Y4CuAu3 in Pmm2, no. 25
functional: DFT (r2SCAN)
N(EF): 0.72 per eV per atom

Mg3Ag3Ga8 in Immm
functional: DFT (r2SCAN)
N(EF): 0.20 per eV per atom

RbV3Cl12 in P-3, no. 147
functional: r2SCAN+U+rVV10
N(EF): 0.68 per eV per atom

Hf2V4Ga3C3 in C2/c, no. 15
functional: DFT (r2SCAN)
N(EF): 0.46 per eV per atom